## W(C6H6)2 adsorbed on W(110)
rev-vdW-DF2 results
nearest-neighbour C_ads–W_surf distance: 2.29 Å
maximum W-C bond length within the adsorbate: 2.58 Å
longest C-C bond length in the adsorbate: 1.50 Å